Simulation summary

DFT-r2SCAN predicts that Cr₂Zn (No. 139) (on the lattice of Cr2Al) has a density of states N(E) averaged over approximately E_F ± 0.2 eV of 0.745 states/eV per atom and a mean Fermi velocity ⟨v_F⟩ of 2.336 10⁵ m/s.

DFT-r2SCAN gives Li₂Cd₂BrCl₅ (No. 1) a formation enthalpy of -1.6 eV atom⁻¹.

r2SCAN+SOC gives Zr₃S₅Te (No. 156) (+3% uniaxial strain along [11-20], other dimensions held) a density of states N(E) averaged over approximately E_F ± 0.2 eV of 0.192 states/eV per atom.

EV93 gives PbO (No. 62) (at 2 GPa) a calculated energy band gap of 1.9 eV. Experimentally, PbO (tetragonal, P4/nmm) at ambient pressure has a band gap of 1.9 eV (indirect).

Stillinger-Weber (force field) gives CdZn₅SSe₅ (No. 8) (+2.4% shear strain between [001] and [010]) an E_strain of 1.294 meV per atom and a tangential stress of 0.746 GPa.

DFT (LDA) gives Al₄AsSb₃ (No. 115) an average electron effective mass of 0.12 m0.

DFT-r2SCAN gives Co₅PtCu₆ (No. 189) a ΔE_mix vs. P63/mmc CoCu and P63/mmc PtCu of 13.77 meV per atom, a VRH Poisson's ratio of 0.335, an aggregate compressional wave velocity V_P of 5.125 km/s, a polycrystalline transverse sound velocity of 2.555 km/s and a Θ_D (elastic) of 375.5 K.

DFT-r2SCAN gives BaAgInGa₂ (No. 44) a λ_ep of 0.496 and a conduction-electron mean free path at 300 K of 7.710 nm.

DFT-HSE06 predicts that MgCd₃Hg₂Se₆ (No. 156) (remark: without LO-TO splitting) has a maximum zone-center phonon frequency (no LO-TO splitting) of 294 cm^-1.

PET-MAD-S 1.6+D3(BJ) (machine-learned potential) predicts that Sr₂TeI₂ (No. 164) has a bulk modulus of 17 GPa.

DFT-HSE06 predicts that GeSc₂Te₄ (No. 166) (+0.5% biaxial strain in the (0001) plane) has a calculated direct band gap of 1.532 eV.

HSE12s gives Hf₅AlC₂ (No. 187) a density of states N(E) averaged over approximately E_F ± 0.2 eV of 0.296 states/eV per atom.